crystal  symmetry  system  method  remark  result
LiGeBiTe3  P3m1  Sb substituting for Bi, 1 in 4  HSE06  doubtful: it includes the strain energy of another functional's geometry  substitution energy 0.35 eV
Ag3NO3Se  R3c  substitutional tin on the selenium site (SnSe), 1/4 substitution  WC  doubtful: it includes the strain energy of another functional's geometry  substitution energy -1.89 eV
Cr4AgZnS8  I-4m2  neutral Zn-on-Cr antisite, 28-atom cell, from the pure elements  HSE06  doubtful: it includes the strain energy of another functional's geometry  defect formation energy 2.43 eV
Rb4KI5  Immm  neutral H interstitial, 30-atom cell  r²SCAN  doubtful: two programs disagree under PBEsol  largest local magnetic moment (spin contribution) 0.630 μ_B
La6InSn2  P-62m  (10-10) surface, 15.0 Å film  PBEsol  -  WF 2.89 eV
(101)-oriented MoCuAl4 surface  P4/mmm  16.9 Å thick  LDA  -  DOS near E_F (about ±0.2 eV) 0.593 states/eV per atom
Ti2MoMn3  P4/mmm  -  PBEsol  without LO-TO splitting  top zone-centre optical mode 327 cm-1
Y2Zn2Al  P4/mbm  -  BLYP  doubtful: it includes the strain energy of another functional's geometry  E_form -0.43 eV per atom